Simulation summary

| compound | space group | system | functional | remark | result |
|---|---|---|---|---|---|
| isolated Ti⁰–Xe⁰ atom pair | - | head-on approach along the lowest potential curve found, at the stated c.m. energy | scalar-relativistic r2SCAN | not checked against measurements | minimum interatomic separation R$_{min}$ in a collision at 300 eV 0.878 Å; minimum interatomic separation R$_{min}$ in a collision at 1000 eV 0.615 Å; minimum interatomic separation R$_{min}$ in a collision at 3000 eV 0.4303 Å |
| adatom of phosphorus on the RhAl(110) surface terminated by a mixed aluminum–rhodium layer | - | phosphorus in the energetically favored site, area density 1.3 nm⁻² | RPBE on rescaled rev-vdW-DF2 geometries | the same calculation in rev-vdW-DF2 missed its lab check on pure metals | adsorption energy of P relative to gas-phase PH$_3$ − 3/2 H$_2$ (negative = exothermic) -0.43 eV |
| decomposition of surface-bound SiF$_2$CH$_3$ to surface-bound CH$_3$ and SiF$_2$ on silicon-terminated CoSi$_2$(111) | - | - | harmonic transition-state theory on optB88-vdW//rev-vdW-DF2 | the same calculation in rev-vdW-DF2 missed its lab check on barriers | log₁₀ of the forward rate constant k$_f$ (s⁻¹) at 200 °C 3.3; log₁₀ of the forward rate constant k$_f$ (s⁻¹) at 300 °C 4.8; log₁₀ of the forward rate constant k$_f$ (s⁻¹) at 400 °C 5.8; log10 of the reverse rate constant in s⁻¹ at 300 °C, per site at unit coverages 7.2 |
| nickel monoaluminide (NiAl) | Pm$\bar{3}$m, no. 221 | step along [010] on the Al-terminated (100) surface, unreconstructed single-layer step, vicinal (301) surface, terrace width 8.6 Å, most stable edge termination in PBEsol at mid-range chemical potentials, lowest-coordinated atom 8-fold Al, deficit of 0.5 Al atoms per period relative to bulk plus terraces, for the 11-fold coordinated Al atom (cutoff 2.98 Å) | DFT-PBEsol | - | outward displacement from the bulk position normal to the vicinal surface 0.12 Å; average bond length change relative to bulk 0.6 % |
| clean Co(0001) vs. amorphous SiO$_2$ with 4.1 OH/nm² | - | initial uptake of pentakis(dimethylamido)tantalum with no inhibitor, precursor partial pressure 10 Pa | transition-state theory on optB88-vdW//r2SCAN+rVV10 (no better than guessing on published processes) | r2SCAN+rVV10 missed its lab check on sticking probabilities; first steps on ideal surfaces, not a film's selectivity; one patch of a glass that a learned potential made; the slab has a lower form; this approach missed its lab check on selectivity; uptake on Co(0001) may be too high | log10[uptake rate on Co(0001) / uptake rate on SiO$_2$] at 150 °C 0.0; log10[uptake rate on Co(0001) / uptake rate on SiO$_2$] at 250 °C 0.0; log10[uptake rate on Co(0001) / uptake rate on SiO$_2$] at 350 °C 0.0 |
| clean W(110) | - | bis(ethylcyclopentadienyl)ruthenium adsorbed on a full inhibitor layer of butylphosphonic acid (bound by BuPO3H2 → PC4H10O3* + ½ H2; 5.4 per nm²), 1.48 nm² supercell | r2SCAN+rVV10 | not checked against measurements | molecular adsorption energy (negative if bound) -0.59 eV |
| NH$_3$-mediated Si–N bond cleavage in the Si(OH)$_3$-N(SiH$_3$)$_2$ cluster model of SiN_x in water | - | 3 additional explicit H₂O, etchant at 1 mol L⁻¹, associative reaction path | ωB97M-V/C-PCM//B3LYP-D4 | this method missed its lab check; in ωB97M-V/SMD it lies below a neighboring minimum, so is no barrier from that side | G(TS2) − G(separated reactants) for the Si–N bond-breaking step at 25 °C 94.8 kJ mol⁻¹ |
| the reaction Ti(NH)Br3* → Ti(HBr)NBr2* on N/Ti-terminated TiN(100) | - | - | harmonic transition-state theory on r2SCAN+rVV10//rev-vdW-DF2 | the same calculation in rev-vdW-DF2 missed its lab check on barriers; a bond is so stretched that an adsorbate may be little more than its pieces | log10 k$_r$ (s⁻¹) for the reverse reaction at 300 °C 10.8 |